Computed values

W_Hf-Al_Zr in HfZrO4 [Pc, No. 7] (polar orthorhombic phase, Hf and Zr in alternate (001) planes, charge -3, spin 1, about C1 symmetry, nucleus: Hf with 7 O at 2.07 to 2.22 Å, 3.31 Å from the atom with the most spin) was studied in hybrid DFT (HSE06) (remark: hardly checked against measurements for such a metal; the isotropic part lacks core polarization), where its Hf-177 isotropic HFCC equals 4.98 MHz and its axial part (A∥ − A_iso)/2 of the ¹⁷⁷Hf hyperfine tensor equals 0.42 MHz.

the clean AlN(10-10) surface with an adsorbed Re_3 cluster (lowest form found, unreacted with the surface) was studied in r²SCAN+rVV10 (remark: this method missed its lab check), where its average adatom–adatom binding energy per atom of the cluster, isolated-adatom reference (positive = attractive) equals 2.00 eV, its energy required to detach a single atom from the cluster onto the bare surface as an isolated adatom equals 2.67 eV, its excess energy per atom relative to the bulk metal equals 3.23 eV and its cluster binding energy per atom with respect to atoms in vacuum (> 0 if bound) equals 4.73 eV.

An O atom (neighbours Ga at 1.86 Å (which has 5 O), Ga at 1.89 Å (5 O), Ga at 1.91 Å (4 O)) in amorphous indium gallium oxide with an atomic In:Ga ratio of 1:5 (defect-free, quenched sample 6, 1 eV broadening, energy scale calibrated to ZnO's measured peak) was studied in r²SCAN with half a core hole (remark: such values missed their lab check; a learned potential made the glass), where its oxygen K-edge photoabsorption onset (defined by σ reaching 0.25 Mb) equals 533.01 eV, its O K-edge XAS centroid (528–548 eV) equals 539.16 eV, its E_peak (O K-edge XAS, peak 1 of 3) equals 535.3 eV, its O K-edge NEXAFS peak energy (2nd peak out of 3) equals 540.0 eV and its energy of the 3rd of 3 peaks in the O K-edge XAS spectrum equals 544.8 eV.

One He atom in non-crystalline TiSi2O6 was studied in rev-vdW-DF2 on r²SCAN+rVV10 geometries (remark: not checked against measurements; a learned potential made the glass; in some cells counted from a lower form of the glass), where its median diffusion barrier over 5 cells (highest point on the lowest-barrier path through the glass, relative to the lowest-energy site) equals 0.37 eV.

A surface N atom (bonded to H and Si, and to Si of the adsorbate; donating an H bond to N; 0.1 Å above the adsorbate-free surface's top heavy atom) beside the adsorbed product of the step N-SiH(NMe2)2* + H → N-Si(NMe2)2* + H2 (earlier: SiH(NMe2)3 binds at N-H and loses NMe2 as HNMe2) on β-Si3N4(0001) slab terminated by 6.0 NH2 and 6.0 NH per square nanometer of surface (coverage 0.67 per nm²) was studied in PBEsol ΔSCF on r²SCAN+rVV10 geometries (remark: its lab check passed, but had no case like this; the product may have lower forms), where its N 1s BE (vs. E_vac of the adsorbate-free surface, one-point calibration to experiment) equals 401.43 eV and its EB(N 1s) − EB(substrate N 1s) equals 0.88 eV.

The band of the torsion of CH3 bonded to three Mo (one mode per cell) at the reacting site after the step NMe2* → NMe* + CH3* (earlier: NMe2 is adsorbed alone) on clean (110) surface of molybdenum (1.1 nm² cell) was studied in DFT-PBEsol (remark: not checked against measurements; the product may have lower forms), where its per-cell infrared absorption intensity for light polarized normal to the surface equals 0.0 km/mol.

Within r²SCAN molecular dynamics, one impact of a neutral 25 eV Ar atom on mixed H/F-terminated Si(111) obtained by exchanging 7.8 H per nm² for F on the fully H-capped top Si atoms (incident along the normal, aimed at a point 0.1 Å from the highest Si atom, on a line that passes 0.10 Å from F 1.6 Å above the top and 0.10 Å from Si at the top, slab at 0 K, depths below the host's highest atom, negative above it) (remark: one trajectory, not a mean) is found to have an Ek(projectile) at t = 91.9 fs of 0.48 eV, an Ek(projectile) at t = 132.7 fs of 0.42 eV, an Ek(projectile) at t = 174.7 fs of 0.38 eV, an Ek(projectile) at t = 216.7 fs of 0.42 eV, an Ek(projectile) at t = 258.7 fs of 0.45 eV and an Ek(projectile) at t = 300.7 fs of 0.45 eV.

the reaction Hf(N(CH3)2)2Cp(NH)* → Hf(N(CH3)2)Cp(NH)* + N(CH3)2* on Hf/N-terminated HfN(100) was studied in rev-vdW-DF2 (remark: this method puts whole depositions too far uphill), where its reaction energy E_rxn, non-interacting separate adsorbates equals -0.16 eV.

Within DD-PBE0 on HSE06 geometries, Zr_Al-Ge_Al in sapphire (Al2O3) (charge +1, spin 1/2, about C3 symmetry, nucleus: Zr with 6 O at 2.04 to 2.08 Å, part of the defect, 2.74 Å from the atom with the most spin) (remark: this charge is never the stable one) is found to have an e²qQ/h (⁹¹Zr) of -23.2 MHz and an integrated spin magnetization in the atom's Voronoi volume of 0.053 electrons.

Within hybrid DFT (HSE06), Ga on Ti's site next to Ga on Ti's site in rutile TiO2 [P42/mnm] (charge -1, spin 1/2, about C2 symmetry, nucleus: O with 2 Ga at 2.04 Å and 1 Ti at 2.16 Å, with the most spin) (remark: this charge is never the stable one) is found to have a smallest-magnitude principal value of the ¹⁷O hyperfine tensor of 78.6 MHz, a principal component of A(¹⁷O) with the second-largest magnitude of 79.2 MHz, an oxygen-17 hyperfine interaction tensor eigenvalue farthest from zero of -319 MHz and a core-polarization contribution to the ¹⁷O isotropic hyperfine coupling constant of 114 MHz.

gaseous WCl4(NH2) (name: amidotetrachlorotungsten) was studied in binary-encounter-Bethe (BEB) theory on G0W0 levels//ωB97X-D3(BJ) (remark: not checked against measurements), where its peak electron-impact total ionization cross section (TICS) equals 21.6 Å² and its electron impact energy at maximum σ_ion equals 70 eV.

the aqueous cleavage of the Si-N bond of Si(CH2SiH3)(OH)2-NHSiH3 (a cluster model of SiCN) by F⁻ with NH4⁺ (3 further explicit waters, etchant at 1 mol/L, its parts already together, associative path) was studied in LC-ωPBE-D3(BJ)/SMD//B3LYP-D4 (remark: this method missed its lab check; the change with temperature is unreliable; ωB97M-V's Si-N barriers are far below those from measured etch rates), where its log10(k_Eyring/s⁻¹) per bond at 80 °C with 1 mol/L pre-associated etchant equals 2.9.